Simulation summary

1. PF3 (space group P63mc, no. 186), pressurized to 4 GPa: HSE12 calculated lowest direct bandgap 8.098 eV